Simulation summary

* Ru_3 cluster on α-cristobalite SiO2(101) with 4.9 single silanols per nm², most stable configuration found, no reaction with the surface: r2SCAN+rVV10 (remark: this method missed its lab check; may include a change of the surface itself; rests on an intact structure that is metastable against reacting with the surface) energy released per atom when isolated adatoms aggregate into the cluster (positive if exothermic) 1.97 eV, binding energy of one atom to the rest of the adsorbed cluster, relative to an isolated adatom (positive if bound) 3.36 eV, E_form per atom (vs. bulk metal) 3.94 eV, energy released per atom on forming the adsorbed cluster from free gas-phase atoms (positive if exothermic) 2.73 eV
* Ru_n cluster (n = 2) on Si(100)-(2×1) precovered with one NH2 + H pair per dimer, all NH2 on a single side of the dimer row, minimum-energy geometry found, adsorbate–surface reaction allowed: HSE06+D3(BJ)//r2SCAN+rVV10 (remark: the same calculation in r2SCAN+rVV10 missed its lab check; may include a change of the surface itself; an atom lies within the surface; it reacts with the surface, and a lower structure may well be missing; the program warned about an electronic state) energy released per atom when isolated adatoms aggregate into the cluster (positive if exothermic) 0.15 eV
* a 5-atom Cu cluster on TiN(111), with a full layer of O in the places of the next N, and H on one O in three, lowest form found, unreacted with the surface: RPBE (remark: the same calculation in r2SCAN+rVV10 missed its lab check; the intact adatom is only metastable; an idealized termination) energy released per atom when isolated adatoms aggregate into the cluster (positive if exothermic) 1.40 eV, binding energy of one atom to the rest of the adsorbed cluster, relative to an isolated adatom (positive if bound) 2.26 eV
* Mg_6 cluster on the clean distorted cubic TaN(100) surface, most stable configuration found, no reaction with the surface: r2SCAN+rVV10 (remark: this method missed its lab check; a larger cell may hold a lower, longer shape; the slab's magnetism may be an artefact; a soft, vacancy-free slab, unlike the real crystal) energy released per atom when isolated adatoms aggregate into the cluster (positive if exothermic) 0.52 eV, binding energy of one atom to the rest of the adsorbed cluster, relative to an isolated adatom (positive if bound) 0.97 eV, E_form per atom (vs. bulk metal) -0.04 eV, energy released per atom on forming the adsorbed cluster from free gas-phase atoms (positive if exothermic) 1.85 eV, reaction energy for dissociation into adsorbed fragments of 4 and 2 atoms 0.98 eV, reaction energy for dissociation into adsorbed fragments of 3 and 3 atoms 0.68 eV